Calculated properties

compound; space group; case; functional; result
SrCa2Te3; Immm, orthorhombic; -; DFT-LDA; "harmonic mean of the directional hole effective masses 0.297 m_e; G_Hill 26.01 GPa; VRH-averaged elastic modulus E 64.83 GPa; Poisson's ratio (Hill) 0.246; polycrystalline longitudinal sound velocity 3.999 km/s"
rhombohedral UCdO4; -; thallium replacing cadmium (TlCd), sublattice concentration 1/4; GGA-PBEsol; substitutional energy 1.5 eV
Fe2Pd8Sb; C2/m; (100) surface, 6.7 Å film; r2SCAN meta-GGA; magnetization M 0.8 μ_B/atom
Ti4BiN2S; P-6m2, hexagonal; zirconium replacing titanium (ZrTi) (site 1 of 2), sublattice concentration 1/16; r²SCAN+SOC; density of states within about 0.4 eV of the Fermi energy 0.496 states/eV per atom